Computed values

When hexagonal HfBeSi (P6$_3$/mmc, no. 194) is calculated with PBE, the bulk modulus is 146 GPa.
When orthorhombic Na$_2$Au$_3$In (Pmna, no. 53) is calculated with r2SCAN, the net magnetic moment is 0.00 μB per atom.
We ran r2SCAN+rVV10 on orthorhombic CaZn (Pnma, no. 62) and found that its density is 3.37 g/cm³, its energy above competing phases is -3 meV/atom, its cohesive energy is 2.19 eV/atom and its states at Fermi level is 0.65 per eV per atom. As measured, CaZn (CrB type, Cmcm) has a density of 3.23 g/cm³ (X-ray density, X-ray diffraction).
When tetragonal Ba$_2$AuUO$_6$ (I4/m, no. 87) is calculated with r2SCAN, the largest atomic moment is 0.42 μB, the magnetisation is 0.00 T and the lead of parallel spins over the best other order is -18 meV per magnetic atom.
We ran the RPA on formation and cohesion (on PBEsol's orbitals) on cubic caesium calcium bromide and found that its formation energy by the RPA is -2.26 eV per atom and its cohesive energy by the RPA is 3.30 eV per atom.
When monoclinic CrRuO₄ (P2₁/m) is calculated with r2SCAN+U, the volume is 11.0 Å³ per atom.
We ran PBE on hexagonal Sc$_3$Zr$_2$Sn$_3$B (P6$_3$/mcm, no. 193) and found that its volume is 21.0 Å³ per atom.
We ran r2SCAN on monoclinic K$_2$CoBr$_4$ (P2$_1$/m, no. 11) and found that its volume is 33.3 Å³ per atom.